Calculated properties

Pd3Ta4Te16 in No. 12, r2SCAN-relaxed structure, b < c < a by PBEsol + Boltzmann transport with a constant mean free path (remark: not checked against measurements; without dispersion, so weakly bound layers or chains may lie too far apart) => [ρ(B) − ρ(0)]/ρ(0) (orbital, B ⊥ J, mean of three axes, Bλ = 100 T nm) 2.6 %, [ρ(B) − ρ(0)]/ρ(0) (orbital, B ⊥ J, mean of three axes, Bλ = 1000 T nm) 71 %, longitudinal Lorentz-force magnetoresistance Δρ/ρ0 (three-axis mean, B × mean free path = 100 T nm) 1.8 %, longitudinal Lorentz-force magnetoresistance Δρ/ρ0 (three-axis mean, B × mean free path = 1000 T nm) 41 %
Ta4PdCo2Se12 in No. 12, after r2SCAN structural relaxation, unit cell with b < a < c by LAK + Boltzmann transport with a constant mean free path (remark: not checked against measurements; without dispersion, so weakly bound layers or chains may lie too far apart; its Fermi surface is small, so slight doping could change this greatly) => [ρ(B) − ρ(0)]/ρ(0) (orbital, B ⊥ J, mean of three axes, Bλ = 100 T nm) 6.1 %, [ρ(B) − ρ(0)]/ρ(0) (orbital, B ⊥ J, mean of three axes, Bλ = 1000 T nm) 160 %, longitudinal Lorentz-force magnetoresistance Δρ/ρ0 (three-axis mean, B × mean free path = 100 T nm) 2.7 %, longitudinal Lorentz-force magnetoresistance Δρ/ρ0 (three-axis mean, B × mean free path = 1000 T nm) 40 %